## GeGaPSe [P3m1]
revPBE0 results
calculated smallest direct gap: 2.223 eV

## CsTaAs₂O₈ [C2/m], +0.5% biaxial strain in the (010) plane
DFT (PBEsol) results
calculated smallest direct gap: 3.046 eV

## InGeS₃ [C2/m]
rev-vdW-DF2 results
calculated smallest direct gap: 0.839 eV

## C (carbon) [C2/m]
mBJ results
calculated smallest direct gap: 5.472 eV
experiment: C (diamond, Fd-3m): smallest direct gap 7.2 eV (298 K)

## NbIrPb [F4̄3m]
MN15-L results
calculated smallest direct gap: 1.145 eV

## InBN₂ [P3m1], on the lattice of GaBN2
GW (G0W0 from r2SCAN) results
calculated smallest direct gap: 2.760 eV

## In₃Bi₃Te₅Se [Cm]
DFT (r2SCAN) results
calculated smallest direct gap: 0.570 eV

## CsKNaYCl₆ [F4̄3m]
DFT (LDA) results
calculated smallest direct gap: 4.922 eV

## YNiSb [F-43m], +1.6% biaxial strain in the (001) plane, other dimensions held
DFT (PBEsol) results
calculated smallest direct gap: 1.155 eV

## PbHfS₃ [R3c], -0.8% biaxial strain in the (0001) plane
vdW-DF3-opt2 results
calculated smallest direct gap: 1.326 eV

## C12H12N2Te2 [P-1], at 4 GPa
r2SCAN0 results
calculated smallest direct gap: 2.695 eV

## rhombohedral Lu6MoO12 [R-3], -2% uniaxial strain along [0001]
hybrid DFT (HSE06) results
calculated smallest direct gap: 3.445 eV

## C₁₄H₁₆N₂O₆ [P1̄]
r2SCAN+D3(BJ) results
calculated smallest direct gap: 2.014 eV

## PbGe3Se2Te2 [Fmm2]
v2-sregTM results
calculated smallest direct gap: 0.530 eV

## Y₃NbO₇ [Pnma]
DFT (r2SCAN) results
calculated smallest direct gap: 3.489 eV

## Na₂CdGeSe₃Te [Cm]
evGW0@PBEsol results
calculated smallest direct gap: 1.959 eV